- NiCp2 adsorbed on bare Si(100), with buckled dimers (p(2×2)), coverage 0.85 per nm², intact: HSE06-D3//r²SCAN+rVV10 (remark: the same calculation in r2SCAN+rVV10 missed its lab check; partly dissociated, with a bond stretched by over 18%) adsorption energy (negative if bound) -2.41 eV
- InMe2Cl adsorbed on α-cristobalite SiO2(101) with 4.9 single silanols per nm², molecular adsorption, coverage 0.61 nm⁻²: r²SCAN+rVV10 (remark: this method missed its lab check; counts from the monomer, though the vapour can be largely dimers) adsorption energy (negative if bound) -1.25 eV
- C2H6 on unpassivated, bare Ru(0001), molecular adsorption, coverage 0.99 nm⁻²: rev-vdW-DF2 (remark: the same calculation in r2SCAN+rVV10 missed its lab check) adsorption energy (negative if bound) -0.27 eV
- H2O adsorbed on Si-terminated tetragonal MoSi2(112) precovered with 12.1 O per nm², 1.24 nm² cell: r²SCAN+rVV10//rev-vdW-DF2 (remark: the same calculation in rev-vdW-DF2 missed its lab check on clean surfaces; the surface itself rearranges; the layer has a lower arrangement that the search missed; may include a further rebuilding of the surface) adsorption energy (negative if bound) -1.41 eV, change in adsorption energy from the clean surface (positive if weaker) -0.85 eV
- Ta(NtBu)(NEt2)3 adsorbed on β-Si3N4(0001) with 6.0 F and 6.0 NH per nm², molecular adsorption, coverage 0.67 nm⁻²: ωB97M-V//r²SCAN+rVV10 (remark: not checked against measurements) adsorption energy (negative if bound) -1.02 eV
- Mo((CH3)3CN)2(N(CH3)2)2 adsorbed on Mo(110) precovered with 14.3 Zn per nm², in-plane cell area 1.75 nm²: r²SCAN+rVV10//rev-vdW-DF2 (remark: the same calculation in rev-vdW-DF2 missed its lab check on clean surfaces) adsorption energy (negative if bound) -1.74 eV
- Al(C2H5)3 adsorbed on the C2H5-precovered Al-terminated θ-CuAl2(001) surface (4.1 C2H5/nm²), in-plane cell area 1.46 nm²: rev-vdW-DF2 (remark: this method missed its lab check on clean surfaces; the surface itself rearranges) adsorption energy (negative if bound) -0.64 eV
- SiCl4/GaN(10-10)-(NH2,H) with one NH2 on every top Ga and one H on every top N, molecular adsorption, coverage 1.01 nm⁻²: r²SCAN+rVV10 (remark: not checked against measurements; at best metastable, as a reacted form is lower in r2SCAN+rVV10) adsorption energy (negative if bound) -1.20 eV
- SiH2(NHtBu)2 adsorbed on amorphous Al2O3 with 7.2 F per nm², molecular adsorption, coverage 0.45 nm⁻²: r²SCAN+rVV10 (remark: not checked against measurements; one small patch, and a learned potential made the glass; the surface is metastable, as it has a lower form; a bond of the surface opens) adsorption energy (negative if bound) -1.98 eV
- ZrCp(NMe2)3 adsorbed on bare monoclinic ZrO2(-111), molecular adsorption, coverage 0.75 nm⁻²: RPBE-D3//r²SCAN+rVV10 (remark: not checked against measurements) adsorption energy (negative if bound) -2.06 eV
- Hf(NMe2)4 adsorbed on hydroxylated monoclinic HfO2(-111), with 2.3 terminal OH, 2.3 bridging OH and 2.3 H2O per nm², coverage 0.76 per nm², intact: RPBE-D3//r²SCAN+rVV10 (remark: not checked against measurements; at best metastable, as a reacted form is lower in r2SCAN+rVV10; a bond of the surface opens) adsorption energy (negative if bound) -1.37 eV
- TiN(111) with a full layer of O in place of the next N layer, with adsorbed Mo(C6H6)2, molecular adsorption, coverage 1.08 nm⁻²: rev-vdW-DF2 (remark: not checked against measurements; an idealized termination) adsorption energy (negative if bound) -1.31 eV
- adsorbed Ir(CH2CHCH2)(CO)3 on Al/Ir-terminated IrAl(110): optB88-vdW//rev-vdW-DF2 (remark: the same calculation in rev-vdW-DF2 missed its lab check; some starts fell apart, so it may be short-lived) adsorption energy (negative if bound) -3.50 eV, formation energy (against Ir(s), CH4(g), H2O(g) and H2(g)) 5.88 eV
- OH adsorbed on Si0.5Ge0.5(100), with OH on each dimer's Si and H on its Ge, on alternate sides of the row, molecular adsorption, coverage 0.82 nm⁻²: RPBE-D3//r²SCAN+rVV10 (remark: not checked against measurements; one random arrangement of the alloy; a bond of the surface opens) adsorption energy (negative if bound) -2.96 eV
- HMe-amd adsorbed on Al/Rh-terminated RhAl(110), HMe-amd: N,N'-dimethylacetamidine: RPBE//rev-vdW-DF2 (remark: the same calculation in rev-vdW-DF2 missed its lab check) adsorption energy (negative if bound) 0.25 eV, formation energy (against CH4(g), NH3(g) and H2(g)) 5.57 eV
- Pt(MeCp)Me3 adsorbed on hydroxylated wurtzite ZnO(10-10), with 3.0 terminal OH, 3.0 bridging OH and 3.0 H2O per nm², molecular adsorption, coverage 0.75 nm⁻²: ωB97M-V//r²SCAN+rVV10 (remark: not checked against measurements) adsorption energy (negative if bound) -0.73 eV